Calculated properties

- rhombohedral Ba2SbI (R-3m, no. 166): r2SCAN+rVV10 barium electric field gradient (Vzz) 3.96 ×10²¹ V/m², EFG asymmetry parameter η at the Ba site 0.00, magnitude of the Ba quadrupole coupling constant 22.6 MHz, position of the highest-frequency peak in the barium NQR spectrum 11.3 MHz, antimony electric field gradient (Vzz) 4.88 ×10²¹ V/m², EFG asymmetry parameter η at the Sb site 0.00
- CsHgHfTe3 (P-1): r2SCAN+rVV10 centre of gravity of the occupied Te 5s states with respect to the top of the valence band -10.99 eV, number of 5p electrons per tellurium atom in filled states 4.7, centre of gravity of the occupied Te 5p states with respect to the top of the valence band -2.34 eV
- cubic Cs2AgFeBr6 (Fm-3m, no. 225): r2SCAN+U+rVV10 dNN(Fe–Br) 2.57 Å, dNN(Ag–Br) 2.79 Å, dNN(Cs–Br) 3.79 Å
- CaBiRuO6 (P-31c): DFT (r2SCAN) Curie-Weiss temperature θCW -396 K